compound & case & functional & remark & result \\
\hline
bare Cu(111) & reaction [C7H5O2]* + HfCl4 → Cl* + [C7H5O2]HfCl3* at a full inhibitor layer of benzoic acid (bound by PhCOOH → C7H5O2* + ½ H2; 5.4 per nm²), 1.48 nm² cell & r2SCAN+rVV10 & not checked against measurements; an inhibitor lifts off the surface, over an unknown barrier; from a constrained structure, not a true saddle; includes a rearrangement of the surface; the top may be a constrained point on the way into the layer & energy of the transition state with respect to the separated reactants 1.35 eV \\
clean (110) facet of W & reaction [C8H17S]* + MoCl5 → Cl* + [C8H17S]MoCl4 at a full inhibitor layer of 1-octanethiol (bound by OctSH → C8H17S* + ½ H2; 6.1 per nm²), supercell area of 1.48 nm² & optB88-vdW//r2SCAN+rVV10 & not checked against measurements; a higher saddle may lie on the way; the top may be a constrained point on the way into the layer & energy of the transition state with respect to the separated reactants 2.42 eV \\
TiN(100) (clean surface) & reaction RuO4 → RuO3* + O* at a full inhibitor layer of methanethiol (bound by MeSH → CH3S* + ½ H2; 6.2 per nm²), supercell area of 1.78 nm² & rev-vdW-DF2//r2SCAN+rVV10 & not checked against measurements; from a constrained structure, not a true saddle; includes a rearrangement of the surface & energy of the transition state with respect to the separated reactants -4.09 eV; shift of the transition-state energy by the inhibitor, inhibited less uninhibited surface, each at its best site 1.53 eV \\
amorphous Al$_{2}$O$_{3}$ surface with an OH density of 7.2 nm⁻² & reaction O-[C3H9Si]* + WOCl4 → O-WOCl3* + [C3H9Si]Cl at a full inhibitor layer of (dimethylamino)trimethylsilane (bound by SiMe3(NMe2) + H* → SiC3H9* + C2H7N; 2.7 per nm²), less one molecule per cell,, supercell area of 1.11 nm² & ωB97M-V//r2SCAN+rVV10 & not checked against measurements; one patch of a glass that a learned potential made; the slab has a lower form & energy of the transition state with respect to the separated reactants -0.09 eV; transition-state energy relative to the adsorbed state 1.34 eV; adsorbed-product state energy with respect to the isolated reactants -1.57 eV; energy of the separated products relative to the separated reactants -0.90 eV \\
bare (010) surface plane of NiSi (Pnma indexing, shortest cell edge along b) & reaction MoO2Cl2 → MoOCl2* + O* at a full inhibitor layer of butanethiol (bound by BuSH → C4H9S* + H*; 4.4 per nm²), supercell area of 1.13 nm² & optB88-vdW//r2SCAN+rVV10 & not checked against measurements; from a constrained structure, not a true saddle; the slab has a lower form & energy of the transition state with respect to the separated reactants 0.17 eV; shift of the transition-state energy by the inhibitor, inhibited less uninhibited surface, each at its best site 1.71 eV \\
clean (110) facet of Mo & reaction InCp → In* + C5H5* (InCp = (cyclopentadienyl)indium) at a full inhibitor layer of (dimethylamino)trimethylsilane (bound by SiMe3(NMe2) → SiC5H14N* + ½ H2; 2.0 per nm²), less one molecule per cell,, supercell area of 1.54 nm² & optB88-vdW//r2SCAN+rVV10 & not checked against measurements & energy of the transition state with respect to the separated reactants -1.84 eV; transition-state energy relative to the adsorbed state 0.18 eV; shift of the transition-state energy by the inhibitor, inhibited less uninhibited surface, each at its best site 0.38 eV; adsorbed-product state energy with respect to the isolated reactants -2.53 eV \\
clean (10$\bar{1}$0) facet of Ru & reaction Ru(EtCp)2 → C14H17Ru* + H* (by C-H scission; Ru(EtCp)2 = bis(ethylcyclopentadienyl)ruthenium), supercell area of 0.92 nm² & rev-vdW-DF2//r2SCAN+rVV10 & r2SCAN+rVV10 missed its lab check on barriers; crowded by its periodic images; its electronic state is in doubt; r2SCAN+rVV10's magnetism here may be an artefact & energy of the transition state with respect to the separated reactants -3.28 eV \\
amorphous HfO$_{2}$ surface with an OH density of 6.7 nm⁻² & reaction [C6H6N]* + Hf(OiPr)4 → OiPr* + [C6H6N]Hf(OiPr)3 (Hf(OiPr)4 = tetraisopropoxohafnium) at a full inhibitor layer of aniline (bound by aniline + OH* → C6H6N* + H2O; 4.2 per nm²), less one molecule per cell,, supercell area of 1.19 nm² & HSE06-D3(BJ)//r2SCAN+rVV10 & not checked against measurements; from a constrained structure, not a true saddle; one patch of a glass that a learned potential made & energy of the transition state with respect to the separated reactants -0.38 eV \\
clean (110) facet of Ta & reaction Ru(EtCp)2 → C14H17Ru* + H* (by C-H scission; Ru(EtCp)2 = bis(ethylcyclopentadienyl)ruthenium), supercell area of 1.23 nm² & r2SCAN+rVV10 & this method missed its lab check on barriers & energy of the transition state with respect to the separated reactants -3.69 eV \\
hydroxylated rutile SnO2(110), with 4.7 terminal OH and 4.7 bridging OH per nm² & reaction O-H* + MoO2Cl2 → O-MoO2Cl* + HCl at a full inhibitor layer of (dimethylamino)trimethylsilane (bound by SiMe3(NMe2) + H* → SiC3H9* + C2H7N; 2.3 per nm²), 1.29 nm² cell & r2SCAN+rVV10 & not checked against measurements; from a constrained structure, not a true saddle; sensitive to the slab's thickness; the products lie above the transition state & energy of the transition state with respect to the separated reactants 0.28 eV; shift of the transition-state energy by the inhibitor, inhibited less uninhibited surface, each at its best site 0.60 eV \\
a-Si$_{2}$N$_{2}$O with mixed termination (1.7 NH$_{2}$ + 3.4 OH + 3.4 NH per nm²) & reaction N-H* + Ru(EtCp)2 → N-Ru(EtCp)* + EtCpH (Ru(EtCp)2 = bis(ethylcyclopentadienyl)ruthenium) at a full inhibitor layer of (dimethylamino)trimethylsilane (bound by SiMe3(NMe2) + H* → SiC3H9* + C2H7N; 2.5 per nm²), supercell area of 1.18 nm² & HSE06-D3(BJ)//r2SCAN+rVV10 & not checked against measurements; a higher saddle may lie on the way; from a constrained structure, not a true saddle; its edge-sharing tetrahedra may be unusually reactive; one patch of a glass that a learned potential made; the slab has a lower form & energy of the transition state with respect to the separated reactants 3.01 eV; transition-state energy relative to the adsorbed state 3.72 eV; shift of the transition-state energy by the inhibitor, inhibited less uninhibited surface, each at its best site 1.61 eV \\
hydroxylated (0001) face of hexagonal La$_{2}$O$_{3}$ at an areal OH density of 10.0 nm⁻² & reaction Ru(tmm)(CO)3 → Ru(tmm)(CO)2* + CO (Ru(tmm)(CO)3 = tricarbonyl(trimethylenemethane)ruthenium) at a full inhibitor layer of butanethiol (bound by BuSH + OH* → C4H9S* + H2O; 5.8 per nm²), less one molecule per cell,, supercell area of 1.20 nm² & r2SCAN+rVV10 & not checked against measurements; from a constrained structure, not a true saddle; the slab has a lower form; the surface has many forms, and lower ones may exist & energy of the transition state with respect to the separated reactants 3.24 eV; transition-state energy relative to the adsorbed state 3.87 eV; shift of the transition-state energy by the inhibitor, inhibited less uninhibited surface, each at its best site 2.43 eV \\
wurtzite CoO(0001) with 5.7 bridging OH per nm² (a model of native cobalt oxide) & reaction O-[C6H11]* + MoO2Cl2 → O-MoOCl2(O[C6H11])* at a full inhibitor layer of 3-hexyne (bound by hexyne + H* → C6H11*; 2.8 per nm²), less one molecule per cell,, supercell area of 1.40 nm² & optB88-vdW//r2SCAN+rVV10 & not checked against measurements; an unconfirmed saddle; its electronic state is in doubt; this method nearly closes the oxide's gap & energy of the transition state with respect to the separated reactants -0.30 eV; transition-state energy relative to the adsorbed state 1.90 eV \\
amorphous SiO2 with 4.1 OH per nm² & reaction O-H* + TiBr4 → O-TiBr3* + HBr at a full inhibitor layer of (dimethylamino)trimethylsilane (bound by SiMe3(NMe2) + H* → SiC3H9* + C2H7N; 2.8 per nm²), less one molecule per cell,, 1.45 nm² cell & ωB97M-V//r2SCAN+rVV10 & not checked against measurements; one patch of a glass that a learned potential made; the slab has a lower form & energy of the transition state with respect to the separated reactants 0.32 eV; transition-state energy relative to the adsorbed state 0.91 eV; shift of the transition-state energy by the inhibitor, inhibited less uninhibited surface, each at its best site 0.49 eV; adsorbed-product state energy with respect to the isolated reactants -0.24 eV; energy of the separated products relative to the separated reactants 0.05 eV \\
distorted cubic TaN(100), bare & reaction [C2H3O2]* + Ta(NMe2)5 → NMe2* + [C2H3O2]Ta(NMe2)4* (Ta(NMe2)5 = pentakis(dimethylamido)tantalum) at a full inhibitor layer of acetic acid (bound by AcOH → C2H3O2* + ½ H2; 5.2 per nm²), less one molecule per cell,, supercell area of 1.54 nm² & optB88-vdW//r2SCAN+rVV10 & not checked against measurements; from a constrained structure, not a true saddle; its electronic state is in doubt; the ideal slab's distortion is peculiar to this cell & energy of the transition state with respect to the separated reactants 1.81 eV; transition-state energy relative to the adsorbed state 3.17 eV \\
a-Si$_{3}$N$_{4}$ with 4.3 NH$_{2}$/nm² and 4.3 NH/nm² & reaction N-H* + Ru(EtCp)2 → N-Ru(EtCp)* + EtCpH (Ru(EtCp)2 = bis(ethylcyclopentadienyl)ruthenium) at a full inhibitor layer of octylphosphonic acid (bound by OctPO3H2 + NH2* → PC8H18O3* + NH3; 4.3 per nm²), less one molecule per cell,, supercell area of 1.16 nm² & r2SCAN+rVV10 & not checked against measurements; from a constrained structure, not a true saddle; its edge-sharing tetrahedra may be unusually reactive; one patch of a glass that a learned potential made; the reference layer relaxed to a lower form; the slab has a lower form & energy of the transition state with respect to the separated reactants 6.24 eV; transition-state energy relative to the adsorbed state 6.84 eV; shift of the transition-state energy by the inhibitor, inhibited less uninhibited surface, each at its best site 4.62 eV \\